DFT results

TiO2 (rutile, P4₂/mnm, clean (110) surface), top Ti atom (originally bonded to 5 O) carrying 2 acac (the surface has 2 H on its O atoms), 1.15 nm² cell
functional: r2SCAN+rVV10
remark: a state may be metastable; crowded by its periodic images; sensitive to the slab's thickness
Bader charge of the Ti atom: 2.32 e
total Bader charge of the ligands: -1.17 e
outward displacement of the Ti atom: 1.56 Å
length of the Ti atom's shortest bond to the surface: 1.80 Å
number of the Ti atom's remaining bonds to the surface: 3

elementary step CH2C(CH)C(CH2)O* + O* → CH2C(C)C(CH2)O* + OH* on Ru(10-11)
functional: harmonic transition-state theory on rev-vdW-DF2
remark: this method missed its lab check on barriers
log10 of the forward rate constant in s⁻¹ (200 °C, per site at unit coverages): -1.3
log10 of the forward rate constant in s⁻¹ (300 °C, per site at unit coverages): 1.2
log10 of the forward rate constant in s⁻¹ (400 °C, per site at unit coverages): 3.0
log10 of the backward rate constant in s⁻¹ (300 °C, per site at unit coverages): 1.6

aqueous cleavage of the Si-O bond of Si(OH)2-O in the ring Si(OH)2O(Si(OH)2O) (a cluster model of strained SiO2) by HF with H3O⁺, 3 further explicit waters, etchant at 1 mol/L, its parts already together, associative path
functional: B3LYP-D4/C-PCM
remark: this method missed its lab check
Gibbs energy rise at 25 °C (between the two points that set ωB97M-V's barrier): 23.8 kJ/mol

ZB InP, vacancy–vacancy defect pair (Vac_In–Vac_P), charge +1, spin 1/2, about Cs symmetry, nucleus: P with 3 In at 2.55 to 2.56 Å, with the most spin
functional: DFT-HSE06
remark: the isotropic part lacks core polarization
principal ³¹P hyperfine value (smallest in size): 53.3 MHz
principal ³¹P hyperfine value (middle in size): 54.9 MHz
principal ³¹P hyperfine value (largest in size): 756 MHz